hexagonal GaN, Be–Ge defect pair (Be_Ga–Ge_Ga), charge 0 by r2SCAN meta-GGA → Bader atomic charge at a single N site (distance to defect centre: 1.1 Å) -1.69 e, Bader atomic charge at a single N site (distance to defect centre: 2.0 Å) -1.74 e, average Bader charge of 2 N atoms 2.5 Å from the defect center -1.61 e, average Bader charge of 2 Ga atoms 2.7 Å from the defect center 1.61 e, average Bader charge of 2 N atoms 2.9 Å from the defect center -1.74 e, Bader atomic charge at a single N site (distance to defect centre: 3.3 Å) -1.61 e
bare AlN(10-10), surface N atom (bonded to 3 Al, and to B of the adsorbate; 0.1 Å above the adsorbate-free surface's top heavy atom) beside reacted BF3 (split into BF2 (on Al and N) and F (on Al)), coverage 1.08 per nm² by r²SCAN on r²SCAN+rVV10 geometries (remark: other products may be lower) → Bader charge on N in the ground state -2.35 e, atoms-in-molecules (AIM) charge on N with the core vacancy present and its charge counted -1.75 e
(101) surface of α-cristobalite SiO2 with a single-silanol density of 4.9 nm⁻², N atom (bonded to 2 C and Al; accepting an H bond from O; one of 3 alike) of intact adsorbed Al(NEt2)3, coverage 0.61 per nm² by r²SCAN on r²SCAN+rVV10 geometries (remark: at best metastable, as a reacted form is lower) → Bader charge on N in the ground state -1.43 e, atoms-in-molecules (AIM) charge on N with the core vacancy present and its charge counted -1.28 e, change in adsorbate Bader electron population from the ground state to the core-hole state (overestimates electron transfer) 0.11, range of initial-state N 1s core-level shifts among like atoms (max − min) 0.55 eV